DFT results

crystal  symmetry  functional  volume [Å3/atom]
C$_{9}$H$_{16}$ClNO$_{5}$  No. 2  r2SCAN+rVV10  8.8
AlCo$_{3}$Fe$_{2}$  No. 65  r2SCAN meta-GGA  11.4
CaZn$_{2}$Br$_{6}$·6H$_{2}$O  No. 12  r2SCAN+rVV10  15.6
Mn4Ge2CN  P-3m1  r2SCAN meta-GGA  12.1